DFT-HSE06 run on tausonite (STO), phosphorus substituting for oxygen (remark: this charge state isn't settled) finished: r_min(P–O), charge state q = +5 = 1.56 angstrom, off-center distance of the P dopant, charge state +5 = 0.88 angstrom, r_min(P–O), charge state q = +3 = 1.64 angstrom, off-center distance of the P dopant, charge state +3 = 0.73 angstrom, r_min(P–Ti), charge state q = -1 = 2.20 angstrom, off-center distance of the P dopant, charge state -1 = 0.19 angstrom
DFT-r2SCAN run on rhombohedral yttrium oxyfluoride, phosphorus substituting for yttrium finished: r_min(P–O), charge state q = +2 = 1.53 angstrom, off-center distance of the P dopant, charge state +2 = 0.86 angstrom, r_min(P–O), charge state q = 0 = 1.66 angstrom, off-center distance of the P dopant, charge state 0 = 0.57 angstrom
DFT-r2SCAN run on LiNbO3-type lithium tantalate, phosphorus interstitial defect finished: r_min(P–O), charge state q = +5 = 1.73 angstrom, r_min(P–O), charge state q = +3 = 1.66 angstrom, r_min(P–O), charge state q = -1 = 1.79 angstrom, r_min(P–Li), charge state q = -3 = 2.27 angstrom
DFT-HSE06 run on α-Ga2O3 in R-3c, interstitial P finished: r_min(P–O), charge state q = +5 = 1.71 angstrom, r_min(P–O), charge state q = +3 = 1.59 angstrom, r_min(P–O), charge state q = +1 = 1.75 angstrom
DD-RSH-CAM run on baddeleyite-type hafnia, phosphorus interstitial defect finished: r_min(P–O), charge state q = +5 = 1.60 angstrom, r_min(P–O), charge state q = +3 = 1.56 angstrom, r_min(P–O), charge state q = +1 = 1.67 angstrom, r_min(P–O), charge state q = -1 = 1.73 angstrom, r_min(P–Hf), charge state q = -3 = 2.44 angstrom
DFT-HSE06 run on α-TeO2 in P41212, P on O's site (remark: this charge state isn't settled) finished: r_min(P–O), charge state q = +5 = 1.51 angstrom, off-center distance of the P dopant, charge state +5 = 1.73 angstrom, r_min(P–O), charge state q = +4 = 1.51 angstrom, off-center distance of the P dopant, charge state +4 = 1.86 angstrom, r_min(P–O), charge state q = +2 = 1.50 angstrom, off-center distance of the P dopant, charge state +2 = 1.18 angstrom
DFT-r2SCAN run on hexagonal La2O3 in P-3m1, P on La's site finished: r_min(P–O), charge state q = +2 = 1.54 angstrom, off-center distance of the P dopant, charge state +2 = 0.85 angstrom, r_min(P–O), charge state q = 0 = 1.64 angstrom, off-center distance of the P dopant, charge state 0 = 0.09 angstrom
DFT-r2SCAN run on B-Nb2O5 in C2/c, P on Nb's site finished: r_min(P–O), charge state q = +4 = 1.52 angstrom, off-center distance of the P dopant, charge state +4 = 0.85 angstrom, r_min(P–O), charge state q = +2 = 1.50 angstrom, off-center distance of the P dopant, charge state +2 = 0.57 angstrom, r_min(P–O), charge state q = 0 = 1.52 angstrom, off-center distance of the P dopant, charge state 0 = 0.43 angstrom
DD-RSH-CAM run on rhombohedral lithium niobate in R3c, No. 161, phosphorus substituting for lithium finished: r_min(P–O), charge state q = 0 = 1.64 angstrom, off-center distance of the P dopant, charge state 0 = 1.03 angstrom
DFT-r2SCAN run on PZT 50/50 in R3m, No. 160, phosphorus interstitial defect finished: r_min(P–O), charge state q = +5 = 1.62 angstrom, r_min(P–O), charge state q = +3 = 1.58 angstrom, r_min(P–O), charge state q = -1 = 1.68 angstrom